HfO2 [Pca21], C on O's site next to Sc on Hf's site, charge +3, at a 3-fold site of O, C1 symmetry, local vibrational mode: the 3rd highest of 3 by DFT-r2SCAN (remark: may lie within the host's longitudinal optical band) → share of the mode's kinetic energy (on an O 1.31 Å from the defect's C) 0.42, share of the mode's kinetic energy (on an O 1.33 Å from the defect's C) 0.40, share of the mode's kinetic energy (on the defect's C) 0.14
wurtzite gallium nitride [#186], (Mn_Ga + B_Ga) complex, charge 0, C1 symmetry, local vibrational mode: the 6th highest of 9, in a phonon gap by DFT-r2SCAN → share of the mode's kinetic energy (on the defect's B) 0.21, share of the mode's kinetic energy (on an N 1.62 Å from the defect's B) 0.18, share of the mode's kinetic energy (on an N 1.66 Å from the defect's B) 0.17, share of the mode's kinetic energy (on an N 1.67 Å from the defect's B) 0.12, share of the mode's kinetic energy (on an N 1.68 Å from the defect's B) 0.11, share of the mode's kinetic energy (on a nearby Mn) 0.06
4H-silicon carbide, vanadium substituting for Si next to P substituting for Si, 4H polytype, charge +1, C1 symmetry, local vibrational mode: the only one, mostly of atoms other than the defect's P, in a phonon gap by DFT-r2SCAN → share of the mode's kinetic energy (on a C 1.79 Å from the defect's P) 0.54, share of the mode's kinetic energy (on a nearby V) 0.05, share of the mode's kinetic energy (on a C 1.81 Å from the defect's P) 0.04
hexagonal lanthanum oxide, (Si_La + N_O) complex, charge +2, at a 4-fold site of O, C1 symmetry, local vibrational mode: the 5th highest of 5, shared by the defect's N and Si by DFT-r2SCAN → share of the mode's kinetic energy (on the defect's N) 0.52, share of the mode's kinetic energy (on an O 1.53 Å from the defect's N) 0.28, share of the mode's kinetic energy (on the defect's Si) 0.14, share of the mode's kinetic energy (on an O 1.65 Å from the defect's Si) 0.02, angle of the motion from the c axis (for the defect's N) 87 degrees